Computed values

Ba4Sr2Se3Te3 (P-1, #2) by HSE06 (remark: doubtful: it includes the strain energy of another functional's geometry) -> alloy formation enthalpy from the R-3m parent compounds Ba2SeTe and Sr2SeTe 11.57 meV/atom